At the ωB97M-V/SMD//B3LYP-D4 level, the aqueous oxidation of the Ge-Si bond of Ge(SiH3)2(OH)-SiH3 (a cluster model of SiGe) by H2SO5 (3 further explicit waters, etchant at 1 mol/L, its parts already together, one-step oxidation) (remark: this method missed its lab check) shows a G<sub>rel</sub> of the reactant complex (RC) at 25 °C, with the infinitely separated reactants set to zero of 7.9 kJ mol⁻¹, a ΔG<sub>TS</sub> relative to separated reactants, Ge-O formation, Si-O formation, Ge-Si scission, O-O scission and transfer of 2 H, 25 °C of 77.3 kJ mol⁻¹ and a ΔG(separated reactants → product complex) at 25 °C of -439.1 kJ mol⁻¹. At the ωB97M-V/C-PCM//B3LYP-D4 level, Si–Si bond cleavage in SiH(SiH<sub>3</sub>)F-SiH<sub>3</sub> (a cluster model of silicon) via acid hydrolysis with aqueous H<sub>3</sub>O⁺ (with 3 extra explicit water molecules and 1 M etchant, via an associative route) (remark: this method missed its lab check; probably too high, as the hydronium must stay beside the bond) shows a G<sub>rel</sub> of the reactant complex (RC) at 25 °C, with the infinitely separated reactants set to zero of 46.4 kJ mol⁻¹, a G<sub>rel</sub> of the intermediate (adduct, 25 °C, separated reactants as reference) of 69.3 kJ mol⁻¹, a ΔG(TS2) vs. separated reactants (Si–Si cleavage, 2 H transfers, 25 °C) of 184.1 kJ mol⁻¹ and a ΔG(separated reactants → product complex) at 25 °C of -49.8 kJ mol⁻¹. At the r2SCAN-D4/SMD//B3LYP-D4 level, Al–O bond cleavage by H<sub>3</sub>PO<sub>4</sub> in the aluminum silicate cluster model Al(OH)<sub>2</sub>(H<sub>2</sub>O)-OSi(OH)<sub>3</sub> in aqueous solution (extra explicit waters: 3, etchant: 1 M, path: new group binds to the metal first) (remark: this method missed its lab check; includes the metal's uptake of water; the metal may hold too few waters; forms with a further bridge, which can be much lower, were left out) shows a G<sub>rel</sub> of the reactant complex (RC) at 25 °C, with the infinitely separated reactants set to zero of -32.0 kJ mol⁻¹, a Gibbs free energy of the first intermediate (bond intact, new non-water ligand on the metal) relative to the separated reactants at 25 °C of -25.2 kJ mol⁻¹, a Gibbs free energy of the second intermediate (bond intact, new non-water ligand on the metal) relative to the separated reactants at 25 °C of -60.4 kJ mol⁻¹ and a relative free energy of TS3 (2 H transfers, 25 °C, isolated reactants = 0) of -36.1 kJ mol⁻¹. According to r2SCAN-D4/SMD//B3LYP-D4, Si–O bond scission by aqueous HF in the presence of H<sub>3</sub>O⁺ for the SiH(OH)<sub>2</sub>–OSiH<sub>3</sub> cluster model of hydrogen silsesquioxane (HSQ) (associative route in 1 M pre-associated etchant with 3 extra explicit solvent waters) (remark: this method missed its lab check) has a G<sub>rel</sub> of the reactant complex (RC) at 25 °C, with the infinitely separated reactants set to zero of 20.8 kJ mol⁻¹. At the r2SCAN-D4/SMD//B3LYP-D4 level, Si–O bond cleavage in Si(OSiH<sub>3</sub>)F<sub>2</sub>-OSiH<sub>3</sub> (a cluster model of SiO<sub>2</sub>) by F⁻ in aqueous solution (with 1 more explicit water and 1 M etchant, adduct-forming associative path) (remark: this method missed its lab check; with so few waters the separated reactants lie too high, so the etchant seems too reactive) shows a G<sub>rel</sub> of the reactant complex (RC) at 25 °C, with the infinitely separated reactants set to zero of 24.4 kJ mol⁻¹, a Gibbs free energy change at 25 °C from the separated reactants to transition state 1 (Si-F bond-forming step) of 30.1 kJ mol⁻¹, a G(first intermediate, adduct) − G(separated reactants) at 25 °C of -54.9 kJ mol⁻¹, a G<sub>rel</sub> of intermediate 2 (adduct, 25 °C, reference: reactants at infinite separation) of -26.4 kJ mol⁻¹, a free energy of the third transition state (Si-O bond breaking with hydrogen transfer) with respect to the isolated reactants at 25 °C of 22.9 kJ mol⁻¹ and a ΔG(separated reactants → product complex) at 25 °C of -47.5 kJ mol⁻¹. At the r2SCAN-D4/SMD//B3LYP-D4 level, the aqueous oxidation of the Si-B bond of SiH2(OH)-BH3⁻ (a cluster model of boron-doped silicon) by ClO⁻ (3 extra explicit waters, c(etchant) = 1 mol/L, oxidation in one step) (remark: this method missed its lab check; continuum solvation is poor at so high a charge) shows a G<sub>rel</sub> of the reactant complex (RC) at 25 °C, with the infinitely separated reactants set to zero of 25.1 kJ mol⁻¹, a Gibbs energy of the transition state relative to the separated reactants (Si-O forms, B-O forms, Si-B breaks and O-Cl breaks, 25 °C) of 53.0 kJ/mol and a ΔG(separated reactants → product complex) at 25 °C of -439.3 kJ mol⁻¹. According to r2SCAN-D4/SMD//B3LYP-D4, the aqueous cleavage of the Si-O bond of Si(OSiH3)2(SiH3)-OSiH3 (a cluster model of silicon's native oxide) by H3PO4 (with 3 extra explicit water molecules and 1 M etchant, via an associative route) (remark: this method missed its lab check) has a G<sub>rel</sub> of the reactant complex (RC) at 25 °C, with the infinitely separated reactants set to zero of 30.2 kJ mol⁻¹, a Gibbs free energy change at 25 °C from the separated reactants to transition state 1 (Si-O bond-forming step) of 72.9 kJ mol⁻¹, a G<sub>rel</sub> of the intermediate (adduct, 25 °C, separated reactants as reference) of 70.6 kJ mol⁻¹ and a ΔG(separated reactants → product complex) at 25 °C of 29.8 kJ mol⁻¹. At the ωB97M-V/C-PCM//B3LYP-D4 level, the aqueous cleavage of the Al-N bond of AlCl2(H2O)-NHAl(OH)2(H2O) (a cluster model of AlN) by HF2⁻ (3 further explicit waters, etchant at 1 mol/L, a path on which the metal first binds the new group) (remark: this method missed its lab check; includes the metal's uptake of water; the metal may hold too few waters; forms with a further bridge, which can be much lower, were left out) shows a G<sub>rel</sub> of the reactant complex (RC) at 25 °C, with the infinitely separated reactants set to zero of -33.4 kJ mol⁻¹, a Gibbs free energy change at 25 °C from the separated reactants to transition state 1 (Al-F bond-forming step) of -11.5 kJ mol⁻¹, a Gibbs free energy of the first intermediate (bond intact, new non-water ligand on the metal) relative to the separated reactants at 25 °C of -59.1 kJ mol⁻¹, a Gibbs free energy of TS2 (Al–F bond formation and 2 H transfers) relative to the separated reactants at 25 °C of -26.5 kJ mol⁻¹, a Gibbs free energy of the second intermediate (bond intact, new non-water ligand on the metal) relative to the separated reactants at 25 °C of -82.8 kJ mol⁻¹ and a G<sub>rel</sub> of the 3rd TS (Al-N bond-breaking step, T = 25 °C, zero at isolated reactants) of -46.7 kJ mol⁻¹. At the ωB97M-V/C-PCM//B3LYP-D4 level, hydrolytic cleavage of the germanium–silicon bond of the SiGe model compound Ge(SiH<sub>3</sub>)<sub>3</sub>-SiH<sub>3</sub> facilitated by aqueous NH<sub>3</sub> (3 extra explicit H2O, [etchant] = 1 M, direct route, no adduct) (remark: this method missed its lab check) shows a G<sub>rel</sub> of the reactant complex (RC) at 25 °C, with the infinitely separated reactants set to zero of 40.7 kJ mol⁻¹, a Gibbs energy at 25 °C of transition state 1 (Ge–O formation with Ge–Si scission) with respect to the infinitely separated reactants of 189.5 kJ mol⁻¹, a G<sub>rel</sub> of the intermediate after bond scission and attachment of a new group to the center (25 °C, reference: separated reactants) of 165.7 kJ mol⁻¹, a ΔG of TS2 vs. separated reactants (H transfer, 25 °C) of 176.1 kJ mol⁻¹ and a ΔG(separated reactants → product complex) at 25 °C of 57.8 kJ mol⁻¹. According to LC-ωPBE-D3(BJ)/SMD//B3LYP-D4, the acid-hydrolytic rupture of the Si–N linkage of SiF<sub>3</sub>-NHSiH<sub>3</sub> (a molecular model of silicon nitride) by H<sub>3</sub>O⁺ in aqueous media (no explicit water beyond the model, etchant concentration 1 mol·L⁻¹, associative mechanism) (remark: this method missed its lab check; with so few waters the separated reactants lie too high, so the etchant seems too reactive) has a G<sub>rel</sub> of the reactant complex (RC) at 25 °C, with the infinitely separated reactants set to zero of 16.8 kJ mol⁻¹, a Gibbs free energy change at 25 °C from the separated reactants to transition state 1 (Si-O bond-forming step) of 24.8 kJ mol⁻¹, a G<sub>rel</sub> of the intermediate (adduct, 25 °C, separated reactants as reference) of -16.9 kJ mol⁻¹, a Gibbs free energy of TS2 (Si–N bond cleavage with H transfer) relative to the separated reactants at 25 °C of 80.6 kJ mol⁻¹ and a ΔG(separated reactants → product complex) at 25 °C of -79.0 kJ mol⁻¹. According to PBE0-D3(BJ)/SMD//B3LYP-D4, aqueous-phase Si–H bond breaking induced by F⁻ in the Si(SiH<sub>3</sub>)<sub>3</sub>–H cluster representing Si (with 6 extra explicit water molecules and 1 M etchant, via an associative route) (remark: this method missed its lab check) has a G<sub>rel</sub> of the reactant complex (RC) at 25 °C, with the infinitely separated reactants set to zero of 30.4 kJ mol⁻¹, a Gibbs free energy change at 25 °C from the separated reactants to transition state 1 (Si-F bond-forming step) of 61.9 kJ mol⁻¹, a G<sub>rel</sub> of the intermediate (adduct, 25 °C, separated reactants as reference) of 58.1 kJ mol⁻¹, a ΔG(TS2, Si–H cleavage + H transfer) vs. separated reactants at 25 °C of 112.2 kJ mol⁻¹ and a ΔG(separated reactants → product complex) at 25 °C of 15.8 kJ mol⁻¹. According to ωB97M-V/C-PCM//B3LYP-D4, the HF-mediated oxidation of the Ge-H linkage of cluster Ge(SiH<sub>3</sub>)<sub>3</sub>-H (SiGe model) by peracetic acid in H2O (3 more explicit waters, c(etchant) = 1 mol/L, etchant preassembled, oxidation in one step) (remark: this method missed its lab check) has a G<sub>rel</sub> of the reactant complex (RC) at 25 °C, with the infinitely separated reactants set to zero of 35.0 kJ mol⁻¹ and a ΔG(separated reactants → product complex) at 25 °C of -329.3 kJ mol⁻¹. At the r2SCAN-D4/SMD//B3LYP-D4 level, cleavage of Si(C(CH<sub>3</sub>)<sub>3</sub>)(OH)<sub>2</sub>-OSiH<sub>3</sub> at its Si-O bond by H<sub>3</sub>PO<sub>4</sub> in water, as a cluster model for a low-k film or a silane monolayer (with 3 extra explicit water molecules and 1 M etchant, via an associative route) (remark: this method missed its lab check) shows a G<sub>rel</sub> of the reactant complex (RC) at 25 °C, with the infinitely separated reactants set to zero of 11.8 kJ mol⁻¹, a G(TS1) − G(separated reactants) for Si–O bond formation with H transfer at 25 °C of 86.3 kJ mol⁻¹, a G(first intermediate, adduct) − G(separated reactants) at 25 °C of 67.8 kJ mol⁻¹, a G<sub>rel</sub> of intermediate 2 (adduct, 25 °C, reference: reactants at infinite separation) of 95.1 kJ mol⁻¹, a Gibbs energy of the third reaction intermediate (adduct) minus the summed Gibbs energies of the individual reactants at 25 °C of 85.4 kJ mol⁻¹ and a free energy of the Si–O bond-breaking transition state TS4 relative to the isolated reactants at 25 °C of 86.4 kJ mol⁻¹. According to PBE0-D3(BJ)/SMD//B3LYP-D4, the aqueous cleavage of the Si-O bond of SiF3-OSi(OH)3 (a cluster model of SiO2) by water (2 further explicit waters, in pure water, associative path) (remark: this method missed its lab check) has a G<sub>rel</sub> of the reactant complex (RC) at 25 °C, with the infinitely separated reactants set to zero of 8.1 kJ mol⁻¹, a Gibbs free energy change at 25 °C from the separated reactants to transition state 1 (Si-O bond-forming step) of 20.4 kJ mol⁻¹, a G(first intermediate, adduct) − G(separated reactants) at 25 °C of 2.7 kJ mol⁻¹, a ΔG of TS2 vs. separated reactants (H transfer, 25 °C) of 8.0 kJ mol⁻¹, a G<sub>rel</sub> of intermediate 2 (adduct, 25 °C, reference: reactants at infinite separation) of 6.6 kJ mol⁻¹ and a TS3 free energy referenced to the free reactants (H transfer, 25 °C) of 25.6 kJ mol⁻¹. At the LC-ωPBE-D3(BJ)/SMD//B3LYP-D4 level, the hydrolytic cleavage of Si(CH<sub>3</sub>)<sub>3</sub>-OH (model cluster for low-k SiOCH) at its Si–O bond with the aid of H<sub>3</sub>PO<sub>4</sub> in aqueous medium (with 3 extra explicit water molecules and 1 M etchant, via an associative route) (remark: this method missed its lab check) shows a G<sub>rel</sub> of the reactant complex (RC) at 25 °C, with the infinitely separated reactants set to zero of 22.6 kJ mol⁻¹, a G(TS1) − G(separated reactants) for Si–O bond formation with H transfer at 25 °C of 78.4 kJ mol⁻¹, a G<sub>rel</sub> of the intermediate (adduct, 25 °C, separated reactants as reference) of 78.2 kJ mol⁻¹ and a ΔG(separated reactants → product complex) at 25 °C of 9.7 kJ mol⁻¹. According to ωB97M-V/C-PCM//B3LYP-D4, Si-N bond scission by aqueous H<sub>3</sub>PO<sub>4</sub> in Si(NH<sub>2</sub>)<sub>3</sub>-NH<sub>2</sub> (a model cluster for Si3N4) (with 2 extra explicit water molecules and 1 M etchant, via an associative route) (remark: this method missed its lab check) has a G<sub>rel</sub> of the reactant complex (RC) at 25 °C, with the infinitely separated reactants set to zero of -16.3 kJ mol⁻¹, a G(TS1) − G(separated reactants) for Si–O bond formation with H transfer at 25 °C of 13.1 kJ mol⁻¹, a G<sub>rel</sub> of the intermediate (adduct, 25 °C, separated reactants as reference) of -73.4 kJ mol⁻¹, a G<sub>rel</sub>(TS2) at 25 °C (Si–N bond rupture, isolated reactants = 0) of -30.5 kJ mol⁻¹ and a ΔG(separated reactants → product complex) at 25 °C of -107.9 kJ mol⁻¹. According to ωB97M-V/C-PCM//B3LYP-D4, the aqueous oxidation of the Si-Sb bond of SiH2(OH)-SbH2 (a cluster model of antimony-doped silicon) by peracetic acid with HF (3 further explicit waters, etchant at 1 mol/L, its parts already together, one-step oxidation) (remark: this method missed its lab check) has a G<sub>rel</sub> of the reactant complex (RC) at 25 °C, with the infinitely separated reactants set to zero of 25.6 kJ mol⁻¹, a ΔG<sub>TS</sub> relative to separated reactants, Si-O formation, Sb-O formation, Si-Sb scission, O-O scission and transfer of 5 H, 25 °C of 81.6 kJ mol⁻¹ and a ΔG(separated reactants → product complex) at 25 °C of -433.6 kJ mol⁻¹. According to ωB97M-V/SMD//B3LYP-D4, the aqueous oxidation of the Si-H bond of SiF3-H by peracetic acid with HF (3 extra explicit H2O, preassociated etchant at 1 mol/L, multistep oxidation) (remark: this method missed its lab check) has a G<sub>rel</sub> of the reactant complex (RC) at 25 °C, with the infinitely separated reactants set to zero of 18.1 kJ mol⁻¹, a Gibbs energy change at 25 °C on going from the separated reactants to transition state 1 (Si-O formation accompanied by 3 H transfers) of 30.4 kJ mol⁻¹, a G(first intermediate, adduct) − G(separated reactants) at 25 °C of 28.4 kJ mol⁻¹, a G(TS2) − G(separated reactants) for the Si–F bond-forming and H-transfer step at 25 °C of 46.1 kJ mol⁻¹, a G<sub>rel</sub> of intermediate 2 (adduct, 25 °C, reference: reactants at infinite separation) of 37.7 kJ mol⁻¹ and a Gibbs energy of the third transition state relative to the separated reactants (H-O forms, Si-H breaks and O-O breaks, 25 °C) of 72.3 kJ/mol. At the r2SCAN-D4/SMD//B3LYP-D4 level, the aqueous oxidation of the Si-Si bond of SiF3-SiH2CH3 (a cluster model of carbon-doped silicon) by HO2⁻ (microsolvated by 3 additional H2O, c(etchant) = 1 mol/L, oxidation in multiple steps) (remark: this method missed its lab check) shows a G<sub>rel</sub> of the reactant complex (RC) at 25 °C, with the infinitely separated reactants set to zero of 16.0 kJ mol⁻¹, a G<sub>rel</sub> of the intermediate (adduct, 25 °C, separated reactants as reference) of -48.8 kJ mol⁻¹, a G(TS2) − G(separated reactants) at 25 °C (TS2: Si–O formation, Si–Si and O–O cleavage) of -48.3 kJ mol⁻¹ and a ΔG(separated reactants → product complex) at 25 °C of -600.4 kJ mol⁻¹. At the LC-ωPBE-D3(BJ)/SMD//B3LYP-D4 level, the aqueous cleavage of the In-P bond of In(OH)2(H2O)-PH2 (a cluster model of InP) by OH⁻ (2 further explicit waters, etchant at 1 mol/L, hydrolysis) (remark: this method missed its lab check; includes the metal's uptake of water; the metal may hold too few waters) shows a G<sub>rel</sub> of the reactant complex (RC) at 25 °C, with the infinitely separated reactants set to zero of -42.1 kJ mol⁻¹, a ΔG<sub>TS1</sub> vs. separate reactants (In-P breaking, 25 °C) of 67.5 kJ mol⁻¹, a free energy of the intermediate referenced to the isolated reactants, bond broken with no new group other than water on the metal, T = 25 °C of 53.0 kJ mol⁻¹, a ΔG of TS2 vs. separated reactants (H transfer, 25 °C) of 57.1 kJ mol⁻¹ and a ΔG(separated reactants → product complex) at 25 °C of -12.3 kJ mol⁻¹. According to PBE0-D3(BJ)/SMD//B3LYP-D4, the aqueous cleavage of the Si-H bond of Si(OSiH3)2(SiH3)-H (a cluster model of silicon's native oxide) by HF with H3O⁺ (associative route in 1 M pre-associated etchant with 3 extra explicit solvent waters) (remark: this method missed its lab check) has a G<sub>rel</sub> of the reactant complex (RC) at 25 °C, with the infinitely separated reactants set to zero of 35.5 kJ mol⁻¹, a Gibbs energy change at 25 °C on going from the separated reactants to transition state 1 (Si-F formation accompanied by 2 H transfers) of 71.8 kJ mol⁻¹, a G<sub>rel</sub> of the intermediate (adduct, 25 °C, separated reactants as reference) of 66.1 kJ mol⁻¹, a ΔG(TS2, Si–H cleavage + H transfer) vs. separated reactants at 25 °C of 81.5 kJ mol⁻¹ and a ΔG(separated reactants → product complex) at 25 °C of -69.6 kJ mol⁻¹. According to LC-ωPBE-D3(BJ)/SMD//B3LYP-D4, the aqueous cleavage of the Si-Si bond of SiH-Si at a corner of a ten-atom cage cut from silicon and capped with H, as on a (111) face (a cluster model of silicon) by water (helped by NH3) (3 extra explicit H2O, [etchant] = 1 M, direct route, no adduct) (remark: this method missed its lab check) has a G<sub>rel</sub> of the reactant complex (RC) at 25 °C, with the infinitely separated reactants set to zero of 23.0 kJ mol⁻¹, a Gibbs free energy of TS1 (Si–O formation, Si–Si cleavage and H transfer) relative to the separated reactants at 25 °C of 83.8 kJ mol⁻¹, a G<sub>rel</sub> of the intermediate after bond scission and attachment of a new group to the center (25 °C, reference: separated reactants) of 81.1 kJ mol⁻¹, a ΔG of TS2 vs. separated reactants (H transfer, 25 °C) of 101.8 kJ mol⁻¹ and a ΔG(separated reactants → product complex) at 25 °C of -3.5 kJ mol⁻¹. According to LC-ωPBE-D3(BJ)/SMD//B3LYP-D4, aqueous germanium–germanium bond oxidation in the Ge(OH)<sub>3</sub>–GeH<sub>3</sub> cluster model of Ge with ClO⁻ as the oxidant (3 extra explicit waters, c(etchant) = 1 mol/L, oxidation in one step) (remark: this method missed its lab check) has a G<sub>rel</sub> of the reactant complex (RC) at 25 °C, with the infinitely separated reactants set to zero of 29.4 kJ mol⁻¹, a Gibbs energy of the transition state relative to the separated reactants (2 Ge-O bonds form, Ge-Ge breaks and O-Cl breaks, 25 °C) of 107.9 kJ/mol and a ΔG(separated reactants → product complex) at 25 °C of -331.5 kJ mol⁻¹. According to DLPNO-CCSD(T)/CBS//B3LYP-D4 plus ωB97M-V/SMD solvation, water-induced In–As bond scission in aqueous In(OH)<sub>2</sub>(H<sub>2</sub>O)-AsH<sub>2</sub> (a molecular model of InAs) (+3 explicit H2O, pure H2O, hydrolysis) (remark: this method missed its lab check; includes the metal's uptake of water; the metal may hold too few waters) has a G<sub>rel</sub> of the reactant complex (RC) at 25 °C, with the infinitely separated reactants set to zero of -0.4 kJ mol⁻¹, a G<sub>rel</sub>(TS2) at 25 °C (In–As bond rupture, isolated reactants = 0) of 52.8 kJ mol⁻¹ and a ΔG(separated reactants → product complex) at 25 °C of 41.1 kJ mol⁻¹.